compound & system & method & remark & quadrupole coupling C_Q of ¹¹⁵In [MHz] \\
\hline
InGaZnO$_{4}$ in the amorphous phase & In atom (bonded to 6 O; 3.30 Å from the defect) at an O vacancy holding two H (charge 0; as two H on metals; the missing O was bonded to 2 In and 1 Zn; nearest metals In at 2.0 Å, In at 2.4 Å, Zn at 3.2 Å, Ga at 3.3 Å and Ga at 3.6 Å) & LAK on r2SCAN geometries & such values missed their lab check, which had only other elements; a learned potential made the glass & -215 \\